Formula  Space group  Case  Method  Remark  Fermi contact hyperfine coupling a_iso of ¹⁷O [MHz]  Uniaxial hyperfine constant b of the oxygen-17 nucleus (A∥ = a + 2b) [MHz]  Quadrupolar coupling constant χ of oxygen-17 [MHz]  Voronoi spin population of the atom [electrons]
monoclinic HfO2  P21/c  In on Hf's site next to Zr on Hf's site, charge +1, spin 1, about C1 symmetry, nucleus: O with 1 Zr at 2.15 Å, 1 In at 2.20 Å and 1 Hf at 2.28 Å, with the most spin  PBEsol on HSE06 geometries  -  -9.75  -32.7  -6.14  0.507
HfZrO4  Pc  Ta on Hf's site next to Y on Hf's site, polar orthorhombic phase, Hf and Zr in alternate (001) planes, charge +1, spin 1/2, about C1 symmetry, nucleus: O with 2 Hf at 2.12 to 2.21 Å, 1 Zr at 2.28 Å and 1 O at 2.33 Å, with the most spin  DD-PBE0 on HSE06 geometries  a lower, rearranged state exists  -49.6  -86.9  -8.66  0.549
monoclinic ZrO2  -  manganese incorporated on the zirconium sublattice, charge -2, spin 5/2, about C1 symmetry, nucleus: O with 2 Zr at 1.98 to 2.01 Å and 1 Mn at 2.24 Å, 2.24 Å from the atom with the most spin  DD-PBE0 on HSE06 geometries  -  -6.74  -1.32  0.58  0.043
α-Al2O3  R-3c  lanthanum–hydrogen defect pair (La_Al–H_i), charge 0, spin 1/2, about C1 symmetry, nucleus: O with 4 Al at 1.87 to 1.97 Å and 1 H at 2.02 Å, 2.02 Å from the atom with the most spin  PBEsol on HSE06 geometries  this charge is never the stable one  -40.2  -10.4  2.11  0.060